DFT results

When the (10-10) surface of wurtzite ZnO in P63mc (8.4 Å film) is calculated with LDA, the EA is 5.24 eV. In experiments on it, the electron affinity is 4.6 eV (single crystal, (10-10) face, sputtered and annealed, extrapolated to time zero after annealing, ARUPS).
When monoclinic Ti2MoWS8 in Pm, No. 6 is calculated with rev-vdW-DF2, the V/N is 18.2 Å³/atom.
We ran GGA-PBEsol on the (11-20) surface of Si2CGe in R3m (5.1 Å film) and found that its surface formation energy is 0.88 J/m2.
When the (010) surface of alpha-SnS in Pnma (4.0 Å film) is calculated with revPBE, the IP is 5.01 eV. In the lab, SnS (Pnma) shows an ionisation energy of 4.71 eV (single crystal, 300 K, XPS).
When a (110) film of Li2GaPTe (about 10 Å thick (on the ordered crystal's own axes), with Na for the outermost Li) is calculated with revPBE, the theoretical energy band gap is 0.00 eV.
We ran GGA-PBE on the (110) cubic ScAg2Al surface in Fm-3m, No. 225 (6.9 Å thick film) and found that its average DOS within approximately ±0.2 eV of the Fermi level is 0.585 states/eV per atom.
We ran GGA-PBE on the (11-20) wurtzite cadmium selenide surface in P63mc, No. 186 (4.3 Å thick film) and found that its IP is 5.90 eV. In the lab, CdSe (wurtzite, P63mc) shows an ionisation energy of 6.62 eV (photothreshold).
When the (010) orthorhombic TiNiSi surface (7.3 Å thick film) is calculated with GGA-PBE, the mean NN distance is 2.366 Å, the slab thickness between the outermost nuclei is 5.796 Å and the smallest interatomic separation is 2.264 Å.
When the (111) fcc ruthenium surface (13.0 Å thick film) is calculated with MACE-MPA-0 (machine-learned potential), the surface formation energy is 2.31 J/m2.
When neutral V_Sn (next to 3 S and 3 Se) in rhombohedral ordered SnS1.25Se0.75 in R3m, No. 160 (pure-element reservoirs, 24-atom supercell) is calculated with MACE-MPA-0 (machine-learned potential), the defect formation energy is 4.70 eV.
When a sheet of 2H-NbS2 in P63/mmc (5 layers) is calculated with PBE+D3(BJ), the cleaving energy is 0.55 J/m2.
We ran GGA-PBE on PtPdSi2 in Pmc21 and found that its formation energy from the elements is -0.60 eV atom⁻¹.